{"compound": "otherwise clean InAs(001) with the β2(2×4) reconstruction", "system": "reaction PH3(g) + Cl* → PH2* + HCl(g) (exchange with a surface group; the molecule's H atom bonds to the surface group's Cl atom, and the rest of the molecule stays on the surface) at a surface In atom at the trench's edge, a neighbouring As bears H, 2.96 nm² cell", "method": "transition-state theory on rev-vdW-DF2//r2SCAN+rVV10", "remark": "not checked against measurements; the products lie above the transition state; the saddle may be that of another motion", "log10 of the rate of crossing the barrier in s⁻¹ (from the gas at 1 Torr, per free site, 400 °C)": -1.3, "log10 of the rate of crossing the barrier in s⁻¹ (from the gas at 1 Torr, per free site, 550 °C)": -0.5, "log10 of the rate of crossing the barrier in s⁻¹ (from the gas at 1 Torr, per free site, 700 °C)": 0.2, "log10 of the rate constant of crossing the barrier in s⁻¹ (from the adsorbed state, 400 °C)": 4.6, "log10 of the rate constant of crossing the barrier in s⁻¹ (from the adsorbed state, 550 °C)": 6.1, "log10 of the rate constant of crossing the barrier in s⁻¹ (from the adsorbed state, 700 °C)": 7.2}
{"compound": "In–Sb bond oxidation in InCl₂(H₂O)-SbH₂ (InSb cluster model) by aqueous H₂O₂", "system": "3 further explicit waters, etchant at 1 mol/L, multistep oxidation", "method": "ωB97M-V/C-PCM//B3LYP-D4", "remark": "this method missed its lab check; the metal has fewer neighbors than in many solids, so may react far more easily than its film; the metal may hold too few waters; ωB97M-V's barriers on metals are below measured ones", "log10 of the Eyring rate per bond in s⁻¹ (25 °C, 1 mol/L of etchant)": -6.9}
{"compound": "Ge on In's site near the interface of amorphous HfO2 on amorphous In3GaZn2O8", "system": "0.7 Å into the amorphous In3GaZn2O8 from interface 2, at a site bonded to 6 O", "method": "TASK", "remark": "one site in one model; shallow levels aren't counted", "stable charge across the gap of amorphous In3GaZn2O8 [e]": 1}
{"compound": "GaAs (gallium(III) arsenide)", "space_group": "F-43m", "system": "Mg substituting for Ga at the As-core vacancy-type Frank partial dislocation, Burgers vector 1/3⟨111⟩, line along ⟨110⟩, fault plane (111), lowest core structure found, one defect per 16.0 Å of line", "method": "HSE06 on r2SCAN geometries", "remark": "the same calculation in r2SCAN missed its lab check in Si; includes the potential of a charged line, which depends on the cell", "binding energy to the dislocation (positive if they attract, charge -1) [eV]": 0.88}
{"compound": "amorphous In-Ga-Zn oxide (In:Ga:Zn = 2:3:1)", "system": "O atom (bonded to 1 In and 2 Ga; 3.23 Å from the defect) at an O vacancy holding two H (charge +2; as one H on metal and a hydroxyl; the missing O was bonded to 2 In and 2 Ga; nearest metals Ga at 1.9 Å, Ga at 2.4 Å, In at 2.5 Å, In at 3.0 Å and In at 3.4 Å)", "method": "LAK on r2SCAN geometries", "remark": "such values missed their lab check; a learned potential made the glass", "quadrupole coupling C_Q of ¹⁷O [MHz]": 5.07}
{"compound": "zircon-type ZrSiO₄", "system": "H interstitial defect complexed with an Y-for-Zr substitution, charge -1, spin 1/2, about C1 symmetry, nucleus: Zr with 8 O at 2.16 to 2.35 Å and 1 H at 2.55 Å, with the most spin", "method": "r2SCAN on HSE06 geometries", "remark": "this charge is never the stable one", "net spin on the atom (in its Voronoi cell) [electrons]": 0.648}
{"compound": "HfZrO4", "space_group": "Pc", "system": "Ti on Hf's site next to interstitial H, polar orthorhombic phase, Hf and Zr in alternate (001) planes, charge -2, spin 1/2, about C1 symmetry, nucleus: Hf with 1 H at 1.98 Å and 7 O at 2.06 to 2.49 Å, 3.61 Å from the atom with the most spin", "method": "PBEsol on HSE06 geometries", "remark": "hardly checked against measurements for such a metal; the isotropic part lacks core polarization", "isotropic ¹⁷⁷Hf hyperfine coupling a [MHz]": 1.24, "axial ¹⁷⁷Hf hyperfine coupling b (A∥ = a + 2b) [MHz]": 0.12}
{"compound": "C on Ga's site near the interface of Al2O3 on GaN(0001)", "system": "1.3 Å into the GaN from interface 1, the Ga face, (0001), of GaN against Al2O3", "method": "HSE06 hybrid DFT", "remark": "one site in one model; one charge is only metastable; includes a wider rearrangement of the stack; this method missed its lab check", "transition level above valence band of GaN (0/-3) [eV]": 3.33, "transition level above valence band of GaN (-1/-2) [eV]": 3.50}
{"compound": "tmeda adsorbed on Al-terminated Ni2Al3(10-11)", "system": "tmeda: tetramethylethylenediamine", "method": "detailed balance with unit sticking on r2SCAN+rVV10//rev-vdW-DF2", "remark": "the same calculation in rev-vdW-DF2 missed its lab check on binding energies", "log10 of the desorption rate constant in s⁻¹ (200 °C)": 1.6, "log10 of the desorption rate constant in s⁻¹ (300 °C)": 4.6, "log10 of the desorption rate constant in s⁻¹ (400 °C)": 6.7}
{"compound": "a single V adatom on Au(111)", "method": "transition-state theory on r2SCAN+rVV10", "remark": "this method missed its lab check on barriers; only a scale, as the barrier is under 3 kT", "rate per path of hopping in the easiest direction (25 °C) [s⁻¹]": 7.8e+11, "rate per path of hopping in the easiest direction (100 °C) [s⁻¹]": 9.9e+11, "rate per path of hopping in the easiest direction (250 °C) [s⁻¹]": 1.3e+12, "rate per path of hopping in the easiest direction (400 °C) [s⁻¹]": 1.5e+12}
{"compound": "an In vacancy near the interface of HfO2 on In-terminated InAs(001)", "system": "6.7 Å into the InAs from interface 2, the lower cation-terminated (001) face of InAs against HfO2, at a site bonded to 4 As", "method": "r2SCAN meta-GGA", "remark": "one site in one model; one charge is only metastable; the same calculation in HSE06 missed its lab check", "transition level above valence band of InAs (-2/-3) [eV]": 0.41}
{"compound": "RuAl (ruthenium aluminide)", "space_group": "Pm-3m", "system": "randomly distributed Pt_Ru substitutional defects, 2.8 per 100 lattice sites, or 6% of the Ru sites", "method": "LDA on PBEsol geometries", "density of states at the Fermi level [states/(eV atom)]": 0.75}
{"compound": "diamond (carbon)", "system": "substitutional In atom, charge 0, spin 1/2, about C3v symmetry, nucleus: C with 3 C at 1.49 Å and 1 In at 1.95 Å, with the most spin", "method": "r2SCAN on HSE06 geometries", "remark": "in a test radical the isotropic part was over 25% off the all-electron value", "isotropic ¹³C hyperfine coupling a [MHz]": 83.1, "axial ¹³C hyperfine coupling b (A∥ = a + 2b) [MHz]": 51.8}
{"compound": "4-atom W cluster on the hydroxylated α-Al₂O₃(0001) surface (bridging OH density 15.3 nm⁻²)", "system": "lowest form found, unreacted with the surface", "method": "HSE06+D3(BJ)//r2SCAN+rVV10", "remark": "the same calculation in r2SCAN+rVV10 missed its lab check; may include a change of the surface itself; the intact adatom is only metastable; rests on an intact structure that is metastable against reacting with the surface", "binding energy per atom against isolated adatoms (positive if bound) [eV]": 2.85}
{"compound": "Y atom dissolved interstitially in amorphous SiOCN with 11% H content", "system": "mean over cells' lowest sites", "method": "DD-PBE0 on r2SCAN geometries", "remark": "not checked against measurements; the glass is a bond-switching model; charge or spin leaves the guest in some cells", "transition level above valence band (+1/0) [eV]": 5.02}
{"compound": "gaseous MnCp(C2Me2)(CO)", "system": "name: (2-butyne)(carbonyl)(cyclopentadienyl)manganese", "method": "binary-encounter-Bethe (BEB) theory on G0W0 levels//ωB97X-D3(BJ)", "remark": "not checked against measurements; a ground state's spin is unsure", "peak total electron-impact ionization cross section [Å²]": 30.3, "electron energy at the peak of the ionization cross section [eV]": 78}
{"compound": "reaction of H₃O⁺(aq) with the SiGe model cluster GeH(SiH₃)(OH)-SiH₃ that hydrolyzes the Ge–Si bond", "system": "3 further explicit waters, etchant at 1 mol/L, direct path with no adduct", "method": "LC-ωPBE-D3(BJ)/SMD//B3LYP-D4", "remark": "this method missed its lab check; probably too high, as the hydronium must stay beside the bond", "Gibbs energy of the reactant complex relative to the separated reactants (25 °C) [kJ/mol]": 21.6, "Gibbs energy of the product complex relative to the separated reactants (25 °C) [kJ/mol]": 14.3}
{"compound": "amorphous mixed oxide of indium, gallium and zinc in the atomic proportions 1:4:1", "system": "Zn atom (bonded to 4 O at 1.85 to 2.07 Å), defect-free, quenched sample 7", "method": "HSE06 on r2SCAN geometries", "remark": "such values missed their lab check; a learned potential made the glass", "quadrupole coupling C_Q of ⁶⁷Zn [MHz]": 40.4}
{"compound": "2H-WS2", "space_group": "P63/mmc", "system": "Ti on W's site, net spin 0 μB at charge 0 and 1 μB at charge -1", "method": "HSE06 hybrid DFT", "remark": "such energies were too low in their lab check", "vertical emission energy if radiative (electron capture at charge 0) [eV]": 1.37, "vertical photoionization energy (electron release from charge -1) [eV]": 1.39, "vertical emission energy if radiative (hole capture at charge -1) [eV]": 0.13, "vertical photoionization energy (hole release from charge 0) [eV]": 0.14}
{"compound": "the gas-phase insertion TiCl4 + GeH2 → Ti(GeH2Cl)Cl3", "method": "r2SCAN-D4//ωB97X-D3(BJ)", "remark": "the same calculation in ωB97M-V missed its lab check on transition metals' reaction enthalpies; the bond is only partly broken in the product", "reaction enthalpy at 298 K [kJ/mol]": -103.2}
{"compound": "amorphous Ga-Zn oxide (Ga:Zn = 1:5)", "system": "Zn atom (with a share of the trapped electrons; neighbours O at 2.03, 2.04 and 2.13 Å; nearest metal Zn at 2.61 Å; 2.01 Å from the defect) at an O vacancy holding one H (charge -1; as H on metal; the missing O was bonded to 4 Zn; nearest metals Zn at 1.9 Å, Zn at 2.0 Å, Zn at 2.1 Å, Zn at 2.2 Å and Zn at 3.4 Å)", "method": "r2SCAN ΔSCF", "remark": "not checked against measurements; a learned potential made the glass; it may ionize in a larger cell; metals trap two of the electrons, and in HSE06 such forms are almost never as stable as charge +1; without the cell's charged background, about 0.2 eV higher per unit of positive charge", "core-level Zn 2p binding-energy shift (relative to its element's mean in the defect-free film) [eV]": -0.39}
{"compound": "c-boron nitride", "system": "H interstitial defect complexed with a S-for-N substitution, charge 0, C3v symmetry, local vibrational mode: the 2nd highest of 2, a bend or wag of H across its bond to B, 2-fold degenerate", "method": "PBEsol at r2SCAN's lattice", "harmonic wavenumber [cm-1]": 1865}
{"compound": "gaseous CI4", "system": "name: tetraiodomethane", "method": "binary-encounter-Bethe (BEB) theory on G0W0 levels//ωB97X-D3(BJ)", "remark": "not checked against measurements", "electron energy at the peak of the ionization cross section [eV]": 54}
{"compound": "non-crystalline In-Ga oxide of metal composition In:Ga = 2:1", "system": "O vacancy holding one H (charge 0; as H on metal; the missing O was bonded to 2 In and 2 Ga; nearest metals Ga at 1.9 Å, Ga at 2.1 Å, In at 2.2 Å, In at 2.6 Å and Ga at 3.4 Å)", "method": "r2SCAN meta-GGA", "remark": "not checked against measurements; a learned potential made the glass; the structure isn't a minimum in HSE06; it may ionize in a larger cell; this form is never the stable one in HSE06", "standard deviation of the whole ESR pattern from In, Ga and H hyperfine splittings [mT]": 475.6, "standard deviation of the whole ESR pattern from In, Ga and H hyperfine splittings (without the nucleus that adds most) [mT]": 37.4, "participation ratio of the spin (as a share of a cell of about 180 atoms)": 0.042}
{"compound": "Zr at the Σ13 (31-40)[0001] symmetric tilt grain boundary in hcp Ru", "system": "one solute atom per 0.83 nm²", "method": "r2SCAN meta-GGA", "remark": "only its sign was checked against measurements; the host has moments that may be an artifact", "Rice-Wang change in the work of separation per solute atom (negative if embrittling) (solute at its most stable site on either fracture surface) [eV]": -0.09, "change in the work of separation per area (solute at its most stable site on either fracture surface) [J/m²]": -0.02}
{"compound": "Br-covered Mo(211) at a coverage of 8.3 Br atoms/nm², starting from the clean surface", "system": "0.97 nm² cell", "method": "r2SCAN+rVV10", "remark": "r2SCAN+rVV10's magnetism here may be an artefact", "number of broken back bonds in the cell": 0}
{"compound": "ZrSSe/PtSe₂ heterobilayer (ZrSSe on top, ordered S-Zr-Se from the bottom) under interlayer sliding from AbC AbC to AbC BcA stacking", "system": "sites lettered from the bottom, anions in capitals, strained to a common lattice", "method": "r2SCAN+rVV10", "remark": "not checked against measurements", "interlayer binding energy (in AbC AbC stacking) [meV/Å²]": 18.42, "sliding barrier (out of AbC AbC stacking) [meV per unit cell]": 26.00, "sliding barrier per area (out of AbC AbC stacking) [meV/Å²]": 2.182, "sliding barrier (out of AbC BcA stacking) [meV per unit cell]": 9.30, "peak interlayer shear stress (out of AbC AbC stacking) [MPa]": 467}
{"compound": "Si(OH)₃-C₆H₅ cluster (modelling a low-k film, as deposited or after a plasma) undergoing Si-C bond cleavage by F⁻ in water", "system": "3 further explicit waters, etchant at 1 mol/L, associative path", "method": "B3LYP-D4/C-PCM", "remark": "this method missed its lab check", "Gibbs energy rise at 25 °C (between the two points that set ωB97M-V's barrier) [kJ/mol]": 157.6}
{"compound": "sublimation 1/4 Ag4(C10H17N2)4(s) → AgC10H17N2(g) (C10H17N2 has SMILES CC1(C)CC2CC(C)(C)[N-]C2=N1)", "system": "molecular crystal, space group Fddd, 2 formula units per primitive cell, an ordered model of a disordered crystal", "method": "rev-vdW-DF2", "remark": "this method missed its lab check on differences between like compounds", "change in zero-point energy on sublimation [kJ/mol]": -7.4}
{"compound": "Si-H bond of SiH₃-H broken by aqueous HF₂⁻ in the presence of NH₄⁺", "system": "3 further explicit waters, etchant at 1 mol/L, its parts already together, associative path", "method": "PBE0-D3(BJ)/SMD//B3LYP-D4", "remark": "this method missed its lab check", "Gibbs energy of the reactant complex relative to the separated reactants (25 °C) [kJ/mol]": 23.7, "Gibbs energy of the first transition state relative to the separated reactants (Si-F forms and 2 H transfers, 25 °C) [kJ/mol]": 68.0, "Gibbs energy of the intermediate relative to the separated reactants (adduct, 25 °C) [kJ/mol]": 61.4, "Gibbs energy of the second transition state relative to the separated reactants (Si-H breaks and H transfer, 25 °C) [kJ/mol]": 67.0, "Gibbs energy of the product complex relative to the separated reactants (25 °C) [kJ/mol]": -45.3}
{"compound": "TiSi2", "space_group": "Cmcm", "system": "P trapped at a vacancy of Ti, P next to 8 Si", "method": "r2SCAN meta-GGA", "remark": "not checked against measurements; the lowest interstitial has a host atom off its site, which may take a high barrier to reach; in the undisturbed crystal it would dissolve less, bind to vacancies more strongly and perhaps move faster", "binding energy of interstitial P to the vacancy (positive if they attract, without zero-point energy) [eV]": 2.81, "binding energy of interstitial P to the vacancy (positive if they attract, with zero-point energy) [eV]": 2.81}
{"compound": "GaSb(110) clean surface", "system": "neutral N atom on Sb's site, 1.58 nm² cell", "method": "r2SCAN+rVV10", "mean length of the N atom's bonds to the host (in the top atomic layer) [Å]": 1.91, "mean length of the N atom's bonds to the host (in the second atomic layer) [Å]": 2.04, "mean length of the N atom's bonds to the host (in the third atomic layer) [Å]": 2.07, "mean length of the N atom's bonds to the host (in the fourth atomic layer) [Å]": 2.07, "mean length of the N atom's bonds to the host (in the sixth atomic layer) [Å]": 2.08}